Simulation summary

compound & symmetry & system & functional & remark & result \\
\hline
cubic indium phosphide & F-43m & V(P)–V(In), charge -1, spin 1/2, about C3v symmetry, nucleus: P with 4 In at 2.56 Å, 6.32 Å from the atom with the most spin, mean of 6 alike & DD-PBE0 on HSE06 geometries & this charge is never the stable one; the isotropic part lacks core polarization & isotropic component of the phosphorus-31 hyperfine tensor 11.4 MHz; dipolar ³¹P hyperfine coupling T (A∥ = A_iso + 2T) 2.18 MHz \\
non-crystalline Ga-Zn oxide of metal composition Ga:Zn = 5:1 & - & Zn atom (bonded to 4 O; 2.48 Å from the defect) at an O vacancy holding two H (charge +2; as one H on metal and a hydroxyl; the missing O was bonded to 2 Ga and 2 Zn; nearest metals Ga at 1.8 Å, Zn at 2.2 Å, Ga at 2.3 Å, Zn at 2.5 Å and Ga at 3.2 Å) & r²SCAN & such values missed their lab check; a learned potential made the glass & ⁶⁷Zn C_Q -17.0 MHz; EFG asymmetry parameter η 0.79 \\
amorphous form of Ga2O3 & - & Ga atom (neighbours O at 1.85, 1.95, 1.97 and 2.01 Å; nearest metal Ga at 2.88 Å; 1.67 Å from the defect) with the most spin in its sphere at an O vacancy (charge +1; the missing O was bonded to 3 Ga; nearest metals Ga at 1.7 Å, Ga at 1.9 Å, Ga at 2.5 Å, Ga at 3.0 Å and Ga at 3.5 Å) & r²SCAN & a learned potential made the glass; this form is never the stable one in HSE06 & atomic s spin population ρ_s in the PAW sphere 0.072 electrons; α minus β p-electron population in the atom's PAW sphere 0.082 electrons; net spin of d character in the atom's projector augmented-wave sphere 0.011 electrons \\
CO overlayer on CoAl(110) with both Al and Co exposed & - & cell cross-section 0.91 nm^2 & rev-vdW-DF2 & at best metastable in rev-vdW-DF2; a forced packing, past saturation & work function for an areal density of 15.4 adsorbates per nm² 5.72 eV; mean atoms-in-molecules (Bader) net charge per adsorbate at 15.4 per square nanometre -0.34 e \\
Rh (rhodium) & Fm-3m & Zr(Rh) & LAK + defect scattering theory & - & residual resistivity per atomic percent in the dilute limit 2.81 μΩ cm per at.% \\
amorphous oxide with a metal composition of In:Ga:Zn = 5:1:3 & - & Zn atom (neighbours O at 1.88, 1.90 and 1.90 Å; nearest metal Zn at 2.90 Å; 2.54 Å from the defect) at an O vacancy (charge +2; the missing O was bonded to 2 In and 2 Zn; nearest metals In at 2.4 Å, Zn at 2.5 Å, Zn at 2.5 Å, In at 2.7 Å and Zn at 3.0 Å) & r²SCAN & such values missed their lab check; a learned potential made the glass & ⁶⁷Zn C_Q 56.2 MHz; EFG asymmetry parameter η 0.05 \\
otherwise H-covered 4H-SiC(11-20) & - & reaction NH2* → NH* + H* (decomposition of an adsorbed fragment; the group's H moves to a surface C atom that is bonded to its site) at two bonded surface atoms (Si-NH2 and bare C), periodic surface cell, 1.07 nm² & r2SCAN+rVV10 & not checked against measurements & E_rxn 0.41 eV \\
amorphous Al2O3 on an amorphous InGa3Zn2O8 substrate & - & model's 4 O atoms bonded to one Al, one Ga and one Zn in the amorphous InGa3Zn2O8 in a stack & PBEsol on HSE06 geometries & atoms' shifts narrowly missed their lab check; one small model of the interface & mean initial-state O 1s binding energy shift relative to the average in the amorphous InGa3Zn2O8 interior -0.45 eV; lowest initial-state contribution to the oxygen 1s chemical shift from the mean peak position inside the amorphous InGa3Zn2O8 -0.71 eV; highest initial-state O 1s binding energy shift with respect to the average inside the a-InGa3Zn2O8 -0.19 eV \\
CH3CH(CH2)CH3(ads) → CH3C(CH2)CH3(ads) + H(ads) on IrAl(110) with mixed Al/Ir termination & - & - & harmonic transition-state theory on optB88-vdW//rev-vdW-DF2 & the same calculation in rev-vdW-DF2 missed its lab check on barriers & log10 k_fwd (s⁻¹) at 200 °C 8.6; log10 k_fwd (s⁻¹) at 300 °C 9.4; log10 k_fwd (s⁻¹) at 400 °C 10.0; log10 of the reverse reaction rate per site in s⁻¹ at unit coverages and 300 °C 4.4 \\
solid Zn(tmeda)(OAc)2 & - & molecular solid, C2/c, 2 f.u. per primitive cell & rev-vdW-DF2 & - & average zinc–oxygen bond length 1.978 Å; average zinc–nitrogen bond length 2.122 Å; shortest non-bonded O...H distance between molecules 2.31 Å; closest approach of hydrogen atoms in different molecules 2.23 Å; shortest non-bonded C...H distance between molecules 2.85 Å \\
wurtzite Ga0.75Sc0.25N alloyed with Lu at 8.33% of the cation sites & - & 0 GPa, Ga32Sc12Lu4N48 quasirandom supercell, single configuration, one polar domain & r²SCAN & not checked against measurements & elastic tensor component C11 277 GPa; elastic tensor component C12 138 GPa; elastic tensor component C13 119 GPa; elastic tensor component C33 228 GPa; elastic tensor component C44 77 GPa \\
La,Ce-codoped t-Hf0.5Zr0.5O2 (P42/nmc) with 6.25% La and 3.12% Ce on the cation sublattice and 1.56% of O sites vacant for charge compensation & - & cell and ions relaxed to zero stress, single Zr15Hf14La2CeO63 SQS cell & GGA-PBEsol & not checked against measurements & smallest of the three pseudocubic lattice parameters 5.108 Å; b_pc (a_pc ≤ b_pc ≤ c_pc) 5.120 Å; pseudocubic long-axis length 5.176 Å \\
silicon nitride wet-etch step in which H2O cleaves the Si-N bond of the model cluster Si(NH2)2F-NH2 in aqueous solution & - & +3 explicit H2O, pure H2O, associative & DLPNO-CCSD(T)/CBS//B3LYP-D4 plus ωB97M-V/SMD solvation & this method missed its lab check; the change with temperature is unreliable; ωB97M-V's Si-N barriers are far below those from measured etch rates & per-bond log10 TST rate (rate in s⁻¹) in water alone at T = 80 °C -0.1; per-bond log10 TST rate (rate in s⁻¹) in water alone at T = 160 °C 0.3 \\
gaseous ReS2 & - & name: rhenium disulfide & CCSD(T)//ωB97X-D3(BJ) & not checked against measurements; spin-contaminated & vertical ionization energy 8.69 eV \\
clean c-TaN(100) substrate, distorted, after NH3 adsorption & - & non-dissociative adsorption, θ = 0.65 nm⁻² & r2SCAN+rVV10 & this method missed its lab check; the thin slab distorts; the surface is metastable, as it has a lower form & adsorption energy (negative if bound) -1.40 eV \\
polar orthorhombic (Pca21) HfO2 with Cd on 9.38% of the cation sites and compensating vacancies on 4.69% of the O sites & - & stress-free, one quasi-random Hf29Cd3O61 cell, single domain, axis 1 the long one and 3 along the polarization as counted from fluorite & r2SCAN+rVV10 & not checked against measurements & elastic tensor component C44 76 GPa; elastic tensor component C55 59 GPa; elastic tensor component C66 102 GPa \\